DFT results

Formula, Space group, Functional, Energy separation between the two highest valence bands [eV]
K6SrO4, P6_3mc, r2SCAN, 0.00